Formula  Symmetry  System  measured  Method  Remark  Result
Pb2Bi2Te2Se2S  P-3m1  -  -  HSE06+D3  -  volume 28.8 Å³/atom
BiGe2O6  P-31m  -  -  r2SCAN+rVV10  -  formation energy -1.63 eV/atom
CaSn3Te4  R3m  -  -  HSE06  -  calculated least direct gap 0.42 eV
ThBiSb  I4/mmm  -  -  r2SCAN+rVV10  -  density 10.13 g/cm³; energy above competing phases 16 meV/atom; cohesive energy 4.72 eV/atom; states at Fermi level 0.30 per eV per atom
ScZr4C4O  I4/mmm  -  -  r2SCAN  -  shear modulus 169 GPa; Young's modulus 404 GPa
ZnI3  C2  -  -  r2SCANh  -  electronic permittivity 4.16; lowest optical vibration at Γ 29 cm⁻¹; highest vibration at Γ, with the longitudinal shift 198 cm⁻¹
Bi2GeTe4  R-3m  -  density = 7.54 g/cm³ (hexagonal)  optB88-vdW  -  density 7.13 g/cm³; energy above competing phases 6 meV/atom
Li5Ga2Al2  P-3m1  spin-orbit: if heavy  -  r2SCAN  -  phonon-limited resistivity at 300 K along the best direction in r2SCAN, with any correction for spin-orbit coupling 11.46 μΩ cm; ratio of the highest to the lowest resistivity by direction in r2SCAN, with any correction for spin-orbit coupling 1.04; phonon-limited resistivity at 77 K by Ziman's formula in r2SCAN, with any correction for spin-orbit coupling 1.28 μΩ cm; rise of the phonon-limited resistivity with temperature at 300 K in r2SCAN, with any correction for spin-orbit coupling 0.399 % per K; Drude lifetime of the electrons at 300 K in r2SCAN, with any correction for spin-orbit coupling 18.5 fs; plasma energy in r2SCAN, with any correction for spin-orbit coupling 4.74 eV
LaMoO3  Pnma  gap: HSE06, wavelength: 589, thickness: 500  -  r2SCAN+U with independent particles and HSE06's gap  -  spread of the onset of absorption between polarisations 0.10 eV; absorption coefficient at 589 nm 0.00 per μm; limiting solar efficiency of a film 500 nm thick 4.0 %; electronic permittivity by independent particles 5.41; Abbe number 13.0
ternary skutterudite Ge3Ir2Se3  R-3  (10-11) surface  -  r2SCAN  may be polar  surface energy 0.99 J/m2
K6CdTl6Pb6  R-3  -  -  r2SCAN  -  net magnetic moment 0.00 μB/atom
LiCuO2  R-3m  -  -  r2SCAN+U  -  density 4.98 g/cm³; energy above competing phases 9 meV/atom